DFT results

RPBE//r2SCAN+rVV10 run on stepped silicon (001)-(2×1) surface, rebonded SB edge structure, all other surface sites capped by H, reaction SiH3Cl(g) → SiH3* + Cl* (dissociative adsorption) at two neighbouring rebonded atoms at a step's foot (bare Si and bare Si), 4.73 nm² surface cell (remark: r2SCAN+rVV10 missed its lab check on barriers) finished: activation barrier (from the adsorbed state) = 0.18 eV, transition-state energy (relative to the separated reactants) = 0.34 eV, reverse barrier = 2.40 eV, overall barrier (largest rise from any state to a later one) = 0.34 eV
rev-vdW-DF2//r2SCAN+rVV10 run on SiO2(101) surface (α-cristobalite) bearing 4.9 OH/nm² as single silanols, reaction La-O-H* + Hf(NMe2)4 → La-O-Hf(NMe2)3* + HNMe2 (next cycle's ligand exchange; following O-H* + LaCp3 → O-La(C5H5)2* + CpH and then O-La(C5H5)2* + H2O → O-La(C5H5)(OH)* + CpH and then O-La(C5H5)(OH)* + H2O → O-La(OH)2* + CpH; the grafted La is bonded to two O and two OH of the surface), 1.63 nm² surface cell (remark: r2SCAN+rVV10 missed its lab check on barriers; a barrierless path may exist; a lower path may exist; other bonds change too) finished: activation barrier (from the adsorbed state) = 0.75 eV
rev-vdW-DF2//r2SCAN+rVV10 run on amorphous Si3N4 with 4.3 NH2 and 4.3 NH per nm², reaction Hf(NMe2)4 → HfC8H24N4* (in which the surface's N-Si bond parts; Hf(NMe2)4 = tetrakis(dimethylamido)hafnium), 1.16 nm² cell (remark: r2SCAN+rVV10 missed its lab check on barriers; its edge-sharing tetrahedra may be unusually reactive; one patch of a glass that a learned potential made; the adsorbed molecule has a nearly broken bond; the slab has a lower form) finished: activation barrier (from the adsorbed state) = 1.28 eV
HSE06-D3(BJ)//r2SCAN+rVV10 run on amorphous Al2O3 with 7.2×10¹⁴ OH/cm², reaction O-H* + MoOCl4 → O-MoOCl3* + HCl at a full inhibitor layer of aniline (bound by aniline + OH* → C6H6N* + H2O; 4.5 per nm²), 1.11 nm² supercell (remark: not checked against measurements; from a constrained structure, not a true saddle; its electronic state is in doubt; one patch of a glass that a learned potential made; the adsorbed precursor is ionized, so this holds only at about one per cell; the slab has a lower form) finished: activation barrier (from the adsorbed state) = 2.95 eV
r2SCAN+rVV10 run on Si(110) with H termination away from the reaction site, reaction SiH3* → SiH* + H2(g) (elimination from an adsorbed fragment; the group's H leaves with one of its own H atoms) at two bonded surface atoms (Ge-SiH3 and Ge-H), 1.25 nm² surface cell (remark: not checked against measurements) finished: activation barrier = 2.13 eV, reverse barrier (from the adsorbed products) = 0.10 eV